compound, theory, theoretical minimum direct energy gap [eV], lab value
ordered inverse spinel Zn2TiO4, HSEsol, 4.128, "Zn2TiO4 (cubic inverse spinel, Fd-3m): optical gap 3.44 eV (direct Tauc plot, phase assigned within multiphase powder, diffuse reflectance Tauc plot)"